According to r2SCAN, Ir2Zr3Y2 [C2/m] has an absorption cross section per unit volume of a small sphere in water from 400 to 700 nm of 16 μm²/μm³ and an absorption cross section per unit volume of a small sphere in water from 700 to 1350 nm of 5.4 μm²/μm³.
According to r²SCAN+rVV10, the 119Sn Mössbauer spectrum of Na4SnSe4 [P-421c] has a Sn isomer shift relative to CaSnO3 or SnO2 of 1.48 mm/s, a tin quadrupole splitting Δ of -0.22 mm/s, an EFG tensor eigenvalue Vzz for Sn of 2.66 ×10²¹ V/m² and an EFG asymmetry parameter η at the Sn site of 0.00.
At the r²SCAN+rVV10 level, Cu2IBr4 [P1] shows a total spin moment M_spin with spin–orbit coupling (SOC) of 0.98 μB per formula unit.
At the r2SCAN level, ZrRhZn [Cmcm] shows an EFG tensor eigenvalue Vzz for Zn of 7.89 ×10²¹ V/m², an EFG asymmetry parameter η at the Zn site of 0.43, a magnitude of CQ(Zn) of 23.3 MHz and a highest nuclear quadrupole resonance frequency of zinc of 6.75 MHz.